Sc$_2$GaAlN$_4$ (space group C2/m), (010) surface, 6.1-Å-thick slab / DFT-LDA / electron affinity: 2.9 eV
thallium chloride (space group Fm$\bar{3}$m), (001) surface, 19.0-Å-thick slab / hybrid DFT (HSE06) / electron affinity: 2.3 eV
2H-SnS2 (space group P-3m1), sheet, 2 layers / PBEsol+D3 / electron affinity: 5.2 eV [measured: SnS2 (P-3m1): electron affinity 4.16 eV (single crystal, 300 K, slight surface contamination, possible band bending, XPS and IPES)]
KLiS (space group P63/mmc), (11-20) surface, 6.2 Å film / BEEF-vdW / electron affinity: 2.6 eV
Cd2STe (space group Pmn21), (100) surface, 13.1 Å film / PBEsol+D3 / electron affinity: 4.3 eV
Bi$_2$SSe$_2$ (space group Pnma), (001) surface, 5.8-Å-thick slab / r²SCAN+rVV10 / electron affinity: 4.5 eV
BaO$_6$Br$_2$ (space group C2/c), (010) surface, 8.1-Å-thick slab / optPBE-vdW / electron affinity: 3.1 eV
InBSb2 (space group P3m1), (11-20) surface, 6.1 Å film / DFT (r2SCAN) / electron affinity: 3.9 eV
NaIrS$_2$ (space group P$\bar{3}$m1), (11$\bar{2}$0) surface, 7.3-Å-thick slab / DFT (r2SCAN) / electron affinity: 4.1 eV
Mo$_2$Se$_3$Te, freestanding sheet / DFT (PBEsol) (remark: doubtful) / electron affinity: 4.0 eV
PtPdTe$_2$Se$_2$ (space group Pc), (010) surface, 6.5-Å-thick slab / HISS+SOC / electron affinity: 4.7 eV
HfZrS$_4$ (space group C2/c), freestanding sheet, 2 monolayers / rVV10 / electron affinity: 5.4 eV
Cd$_3$Hg$_2$S$_2$Te$_3$ (space group Cm), (010) surface, 8.8-Å-thick slab / hybrid DFT (HSE06) / electron affinity: 4.0 eV
In$_2$GaNSb$_2$ (space group P3m1), (11$\bar{2}$0) surface, 10.3-Å-thick slab / DFT (r2SCAN) / electron affinity: 4.4 eV
In$_2$GaAs$_3$ (space group Cmc2$_1$), (100) surface, 4.1-Å-thick slab / DFT (r2SCAN) / electron affinity: 3.4 eV
Sr$_2$CuCrO$_3$S (space group P4/nmm), (100) surface, 5.8-Å-thick slab / hybrid DFT (HSE06) / electron affinity: 2.0 eV